{"compound": "(001) Ti4MnSe8 surface", "space_group": "#216", "system": "10.4 Å film", "method": "r2SCAN", "remark": "doubtful", "surface energy per unit area [J/m²]": 0.24}
{"compound": "VMo7", "space_group": "#166", "system": "v_V⁰, 32-atom cell", "method": "r2SCAN", "average outward movement of the atoms coordinating the defect site [Å]": -0.009, "maximum host-atom displacement [Å]": 0.017}
{"compound": "YCu4P2", "space_group": "P42/mnm", "system": "neutral P-on-Cu antisite, 28-atom cell, from the pure elements", "method": "PBEsol", "energy of formation [eV]": 1.47}
{"compound": "(100) Mn3Si surface", "space_group": "#59", "system": "4.1 Å film", "method": "HSE06", "remark": "doubtful", "E_vac − EF [eV]": 4.36}
{"compound": "K2CdSnS4", "space_group": "I-42m", "system": "(001) surface, 6.7 Å film", "method": "SevenNet-l3i5 (machine-learned potential)", "surface energy per unit area [J/m²]": 0.51}
{"compound": "TiO2-II", "space_group": "Pbcn", "system": "Co substituting for Ti, 12.5% Co", "method": "HSE06", "theoretical highest occupied to lowest unoccupied eigenvalue gap [eV]": 1.760, "total spin moment per cell [μB]": 1, "highest spin magnetic moment among all atomic sites [μB]": 1.015}
{"compound": "In5GaAs2Sb4", "space_group": "Pm", "system": "neutral Sb interstitial, 24-atom cell, from the pure elements", "method": "BEEF-vdW", "remark": "doubtful: it includes the strain energy of another functional's geometry", "energy of formation [eV]": 1.97}
{"compound": "MgY2Pt3Ge4", "space_group": "#115", "method": "PBEsol", "density of states N(E) averaged over approximately EF ± 0.4 eV [states/eV per atom]": 0.346}